Simulation summary

formula & space group & case & method & result \\
\hline
ZrHfO4 & Pc & +1% biaxial (001) strain at constant perpendicular cell length & r2SCAN & lowest zone-centre optic mode frequency (negative when imaginary) 119.9 1/cm; ε∞ (isotropic average) 4.868; zero-frequency electronic refractive index (directional average) 2.206 \\
Hf2NbCN2 & Imm2 & - & SevenNet-l3i5 (machine-learned potential) & lowest zone-centre optic mode frequency (negative when imaginary) 107.3 1/cm \\